crystal & symmetry & theory & remark & ω_max(Γ) [1/cm] \\
\hline
Ga3Al3P2Bi4 & P3m1 & DFT (PBEsol) & without LO-TO splitting & 397 \\